First-principles data

| Crystal | Space group | Theory | Result |
|---|---|---|---|
| cesium sodium hexacyanoferrate(III) (Cs2NaFe(CN)6) | No. 14 | r²SCAN | Pugh's ratio B/G 2.69; longitudinal sound velocity 3.42 km/s; S-wave velocity VS 1.71 km/s; average sound velocity 1.92 km/s; Debye characteristic temperature 212 K; κph,min 0.52 W m-1 K-1 |
| ErCrO4 | I4122 | r2SCAN+U | n-type DOS effective mass 6.0 mₑ; effective conduction band density of states (300 K) 3.7e+20 cm⁻³; E(next same-spin CB) − E(lowest CB) 0.26 eV; absolute energy difference between the majority- and minority-spin conduction band edges 0.66 eV; hole effective mass 4.9 mₑ; density of states effective mass of holes 7.5 mₑ |